DFT results

Task: estimate the hybrid DFT (HSE06) result for a (11-20) film of HgGeS (about 9 Å thick, with Pb for the outermost Ge).
Answer: theoretical band gap 0.89 eV

Task: estimate the DFT (LDA) result for Sc₂NiIn₂Sn₄ (110) (#65) (film thickness 12.4 Å).
Answer: work function 4.25 eV